At the rSCAN level, CGeSi₃Sn (space group Cm) (remark: doubtful: it includes the strain energy of another functional's geometry) shows a mixing energy relative to Si₃Ge₂Sn and Si₃C₂Sn in the Cm structure of 57.20 meV atom⁻¹.